Simulation summary

HSE06 hybrid DFT gives Li<sub>2</sub>RaGeTe<sub>3</sub>Se [Cm] an energy of mixing from Li2RaGeSe4 and Li2RaGeTe4 in the I-42m structure of 9.679 meV/atom.